Simulation summary

KBa2CoO4 (I4/mmm, #139) / r2SCAN+U / formation enthalpy: -2.15 eV/atom
Pd2CuAg (R-3m) / r²SCAN / formation enthalpy: -0.07 eV/atom
Rh3TeBr7 (P3m1, #156) / r2SCAN+rVV10 / formation enthalpy: -0.55 eV/atom
LuMo6Se8 (R-3, #148) / r²SCAN / formation enthalpy: -0.80 eV/atom